Simulation summary

We ran r²SCAN on ordered Zr0.5Ti0.5PtSi (P-4m2) (-3% (001) biaxial strain) and found that its frequency of the lowest Γ-point optical mode (negative values denote imaginary frequencies) is 105.5 cm^-1. When LaCuGe2 (R-3m) is calculated with HSE, the electronic density of states near the Fermi level (within about 0.2 eV) is 0.196 states/eV per atom, the Fermi velocity averaged over the Fermi surface is 5.297 10⁵ m/s, the C11 is 129.8 GPa, the C12 is 69.22 GPa, the C13 is 56.45 GPa and the C33 is 134.9 GPa. We ran HSE on ordered Hg0.25Zn0.75S0.25Te0.75 (Amm2) and found that its computed smallest direct gap is 0.966 eV and its hole effective mass (harmonic mean over directions) is 0.212 m_0. When In3GaAlN5 (R3m) (+1.5% biaxial strain in the (10-10) plane) is calculated with GW (G0W0@HSE06), the computed smallest direct gap is 1.072 eV. We ran HSE on φ-AgIn2 (I4/mcm) and found that its frequency of the lowest Γ-point optical mode (negative values denote imaginary frequencies) is 52.27 cm^-1. We ran GGA-PBEsol on Pd2Cu (P63/mmc) and found that its volume per atom is 13.6 A^3/atom. When ZrTaO4F (P222_1) is calculated with r²SCAN (remark: doubtful: two programs disagree under PBEsol), the hole effective mass (harmonic mean over directions) is 1.939 m_0. We ran r²SCAN on Pb2MgSnTe4 (P4mm) (remark: without LO-TO splitting) and found that its highest optical phonon frequency at Γ is 195 cm^-1.